Calculated properties

WC gives rhombohedral LiSbTiSnO6 (#146) (remark: doubtful: it includes the strain energy of another functional's geometry) an E_mix (ref. LiSbSn2O6 and LiSbTi2O6, both R3) of 16.27 meV/atom.